Computed values

N12-SX run on nickelous oxide (Pm-3m, #221) (remark: not the ground state) finished: total magnetic moment per atom = 1.00 μB per atom
r2SCAN meta-GGA run on FeZn2InN (P4/mmm) (remark: not the ground state; doubtful: the cell isn't fully relaxed) finished: total magnetic moment per atom = 0.63 μB per atom
GGA-PBEsol run on intermetallic Ti2CoMg (F-43m, #216) (remark: doubtful: a reported test of magnetic order or of stability may not show what is said of it) finished: total magnetic moment per atom = 0.29 μB per atom
HSE06 hybrid DFT run on iron bismuth selenide (Fe5BiSe4) (Immm, #71) (remark: not the ground state) finished: total magnetic moment per atom = 1.90 μB per atom
r2SCAN meta-GGA run on Ti2Mn2Ir2AlGe (P-4m2) finished: total magnetic moment per atom = 0.12 μB per atom
MS-PBEl run on intermetallic Mn6NiAl (Pm-3, #200) finished: total magnetic moment per atom = 2.80 μB per atom
HSE06 hybrid DFT run on MgMn4S4Te (I-4m2) finished: total magnetic moment per atom = 2.00 μB per atom
BEEF-vdW run on CrMn2I6 (C2/m), +1% biaxial strain in the (001) plane, other dimensions held finished: total magnetic moment per atom = 1.56 μB per atom